With DFT-r2SCAN, we obtain for the (1 0 1) facet of Cd1 Hg2 in I4/mmm (Hg termination above Hg) a work function of 4.2 eV.

With DFT-r2SCAN, we obtain for the (1 1 0) facet of C1 Cr3 Nb3 in Fd3̄m (2 Nb termination above CrC) a work function of 3.8 eV.

Calculations on the (101̄0) facet of Mn1 Sn1 in P6/mmm (a half-occupied layer of Mn1 Sn1 termination above Sn) with DFT-r2SCAN yield a work function of 4.2 eV.

Calculations on the (0 1 0) facet of Ba1 Cu1 Sn2 in Cmcm (a half-occupied layer of Ba termination above Sn) with DFT-r2SCAN yield a work function of 2.3 eV.

Calculations on the (101) surface of Ca5Ag3 in I4/mcm (ending in half a plane of Ca over Ca and Ag) with DFT-r2SCAN yield a work function of 2.7 eV.

With DFT-r2SCAN, we obtain for the (100) surface of Ca4MgAu in F-43m (ending in Ca over 2 Ca) a work function of 2.8 eV.

With DFT-r2SCAN, we obtain for the (3 1 1) facet of Ga2 In5 Mg5 in C2/m (Ga2 In5 Mg5 termination above Ga2 In5 Mg5) a work function of 3.8 eV.

Calculations on the (103) surface of KRh2P2 in I4/mmm (ending in Rh over P) with DFT-r2SCAN yield a work function of 4.0 eV.

With DFT-r2SCAN, we obtain for the (1 1 1) facet of Ga5 Mg1 O8 in F4̄3m (Ga termination above 3 O) a work function of 3.6 eV.

Calculations on the (0 1 0) facet of Ba2 Fe1 N2 Ni2 in Cmce (Ba termination above NiN) with DFT-r2SCAN yield a work function of 1.6 eV.

With r2SCAN+rVV10, we obtain for the (01-15) surface of Y8C3O in R-3m (ending in 2 Y over 2 C) a work function of 3.1 eV.

Calculations on the (1 0 0) facet of CsCl-type TaRu (Ta termination above Ru) with DFT-r2SCAN yield a work function of 4.2 eV.

With DFT-r2SCAN, we obtain for the (10-11) surface of C14 Laves phase NbFe2 in P63/mmc (ending in half a plane of Nb over 2 Fe) a work function of 4.1 eV.

With DFT-r2SCAN, we obtain for the (0 0 1) facet of Mg1 Pt4 Sn3 Sr2 in P4̄m2 (a half-occupied layer of Sr termination above Sn) a work function of 2.5 eV.

Calculations on the (0 1 1) facet of C1 N4 Ti5 in Immm (Ti termination above C) with DFT-r2SCAN yield a work function of 3.2 eV.

Calculations on the (101) surface of Sr2FeReO6 in I4/m (ending in O over SrO, O and Re) with DFT-r2SCAN yield a work function of 2.9 eV.

Calculations on the (001) surface of CaMnBi2 in P4/nmm (ending in Ca over Bi) with r2SCAN+rVV10 yield a work function of 2.2 eV.

With DFT-r2SCAN, we obtain for the (01-12) surface of HoAu3Al7 in R-3c (ending in half a plane of Al over Au, Al and Ho) a work function of 4.4 eV.

With DFT-r2SCAN, we obtain for the (1 0 0) facet of Ge1 S3 Sc4 in I4/mmm (Ge1 S3 Sc4 termination above Ge1 S3 Sc4) a work function of 3.2 eV.

Calculations on the (0 1 0) facet of N2 Ti4 Zn1 in Cmcm (Ti termination above Zn) with DFT-r2SCAN yield a work function of 3.5 eV.

Calculations on the (010) surface of Ca3Zn8 in Immm (ending in Ca3Zn8 over Ca3Zn8) with DFT-r2SCAN yield a work function of 3.6 eV.

Calculations on the (0001) facet of B2 Ca3 Ni7 in R3̄m (Ni termination above Ca) with DFT-r2SCAN yield a work function of 3.1 eV.

Calculations on the (1 0 0) facet of Heusler PrAu₂In (2 Au termination above PrIn) with DFT-r2SCAN yield a work function of 4.6 eV.

With DFT-r2SCAN, we obtain for the (0 0 1) facet of B2 C1 Ir2 La1 in I4/mmm (LaC termination above B) a work function of 2.7 eV.